{"compound": "FeRh3Sc4", "space_group": "I4/mmm", "method": "r²SCAN", "mean density of states in a window of roughly ±0.2 eV centred on EF [states/eV per atom]": 0.340, "G_VRH [GPa]": 69.29, "Hill-averaged Young's modulus [GPa]": 179.2, "elastic stiffness c11 [GPa]": 232.7, "elastic stiffness c12 [GPa]": 112.8, "elastic stiffness c13 [GPa]": 85.67}
{"compound": "Co4CuSc5", "space_group": "P4/mmm", "method": "LDA", "mean density of states in a window of roughly ±0.2 eV centred on EF [states/eV per atom]": 0.539}
{"compound": "HfNiSc(001) slab", "space_group": "Pnma", "system": "15.3 Å thin film", "method": "mBEEF", "mean density of states in a window of roughly ±0.2 eV centred on EF [states/eV per atom]": 0.866}
{"compound": "NiCu3", "space_group": "Pmmn", "system": "(001) surface, 4.3 Å film", "method": "r²SCAN", "mean density of states in a window of roughly ±0.2 eV centred on EF [states/eV per atom]": 0.540}
{"compound": "Pt2Ag3", "space_group": "P42/m", "system": "(110) surface, 8.9 Å film", "method": "r²SCAN", "mean density of states in a window of roughly ±0.2 eV centred on EF [states/eV per atom]": 0.547}
{"compound": "TaTi2Zn6(10-10) slab", "space_group": "P6/mmm", "system": "12.6 Å thin film", "method": "r²SCAN", "mean density of states in a window of roughly ±0.2 eV centred on EF [states/eV per atom]": 0.888}
{"compound": "Co5Ge3(10-11) slab", "space_group": "P6_3/mcm", "system": "5.6 Å thin film", "method": "HSE06", "mean density of states in a window of roughly ±0.2 eV centred on EF [states/eV per atom]": 0.211, "DOS spin polarization near EF [%]": 6.34, "largest single-site spin moment (m_max) [μB]": 1.969}
{"compound": "TaTi3W4(010) slab", "space_group": "Cmm2", "system": "9.0 Å thin film", "method": "HSE06", "mean density of states in a window of roughly ±0.2 eV centred on EF [states/eV per atom]": 0.916}